TASK gives interstitial O near the interface of a-SiO₂ on a-InGaZnO₄ (interface model 2) (1.1 Å from interface 2 in a-SiO₂, coordinated by 1 In and 1 O in the +1 charge state and by 3 In in the -2 charge state) (remark: one site in one model; the glass itself may hold the carrier; includes a wider rearrangement of the stack; the defect moves or rebonds away from this site; the same calculation in HSE06 missed its lab check) a (0/-2) charge transition level above the a-InGaZnO₄ VBM of 0.56 eV.